Simulation summary

Task: estimate the r²SCAN+U result for MnZnGe₂O₆ in No. 15.
Answer: conduction-band effective mass 0.35 m_e

Task: estimate the r²SCAN+rVV10 result for Sb₂Te₂O₇ in No. 12.
Answer: conduction-band effective mass 1.10 m_e

Q: What does r²SCAN+rVV10 give for bromobenzeneboronic acid in No. 2?
A: The conduction-band effective mass is 2.20 m_e.

Task: estimate the r²SCAN result for OsAlSrO₆ in No. 149.
Answer: conduction-band effective mass 8.00 m_e

Q: What does r²SCAN give for ZrCs₃OF₅ in No. 107?
A: The conduction-band effective mass is 0.50 m_e.

Q: What does r²SCAN give for PuAuBaS₃ in No. 63?
A: The conduction-band effective mass is 7.90 m_e.

Experimentally, Ag2Se (P212121) has an electron mass of 0.32 m_e.
Q: What does r²SCAN+rVV10 give for disilver selenide in No. 129?
A: The conduction-band effective mass is 0.21 m_e.

Task: estimate the r²SCAN+rVV10 result for MgBi₄S₇ in No. 8.
Answer: conduction-band effective mass 0.28 m_e

Q: What does r²SCAN+U give for CrMn₂K₂O₆ in No. 5?
A: The conduction-band effective mass is 6.30 m_e.

Q: What does r²SCAN+U give for Ru₂FeRbO₈ in No. 12?
A: The conduction-band effective mass is 3.50 m_e.

Task: estimate the r²SCAN+rVV10 result for Tl₃O₂H in No. 12.
Answer: conduction-band effective mass 0.81 m_e

Q: What does r²SCAN give for Cu₂BaP₂S₆ in No. 2?
A: The conduction-band effective mass is 0.85 m_e.